* C grain boundary diffusion along the Σ9 (221)[11̄0] symmetric tilt boundary in fcc Ir: RPBE (remark: the same calculation in r2SCAN missed its lab check) activation enthalpy of diffusion in the [11̄0] direction, including any defect formation enthalpy 0.58 eV, activation enthalpy of diffusion in the [114̄] direction, including any defect formation enthalpy 2.10 eV, activation energy in the easiest direction minus the bulk value -0.90 eV, Q_gb − Q_v + E_seg (minimum over directions, E_seg < 0 for segregation) -2.42 eV